Calculated properties

At the r2SCAN with HSE06 band edges level, interstitial H (H_i) in BaV2TeO8 [P2_1/c] (in the growth that favours it most) shows a formation energy with Fermi level in mid gap of 0.60 eV.
At the r²SCAN level, the (0 0 1) surface plane of Cu3AsSe2S2 [C2] (Cu termination above Se) shows a work function of 4.5 eV.
At the PBE0 level, a N substitutional on O (N_O) in baddeleyite-type HfO2 (remark: N_O(+5) may not be converged) shows a transition level above valence band (+5/+4) of 0.91 eV.
At the r²SCAN level, the (1 0 0) surface plane of PdS2O7 [P2_1/c] (Pd termination above a half-occupied layer of O and O) shows a surface energy of 0.3 J/m2.
According to r2SCAN with HSE06 band edges, interstitial H (H_i) in La2Si2O7 [C2/m] (in the growth that favours it most) has a formation energy with Fermi level in mid gap of 0.92 eV.
According to HSE06, diffusion of interstitial Pd in AlAs (zinc-blende, neutral charge state) (remark: The lowest form's or the saddle's largest moves, in the smaller cell and then in HSE06, add up to over 0.8 Å, so HSE06's value is less sure) has a migration barrier (in all three dimensions) of 0.07 eV.
According to r2SCAN+rVV10 with HSE06 band edges, Se vacancy in AgCu2TaSe4 [P-42m] has a zero phonon line (hole capture at charge -1) of 1.88 eV, a relaxation energy (hole capture at charge -1) of 0.30 eV, a mean phonon energy (hole capture at charge -1) of 15 meV, a classical barrier to nonradiative capture (hole capture at charge -1) of 2.08 eV, an emission peak if radiative (hole capture at charge -1) of 1.58 eV and an emission width at 300 K (hole capture at charge -1) of 0.30 eV.
According to r2SCAN+rVV10, the (0 0 1) surface plane of In4GeSb2Te [I-42m] (a half-occupied layer of Sb termination above 2 In) has a tensile surface stress averaged over directions of 0.9 N/m.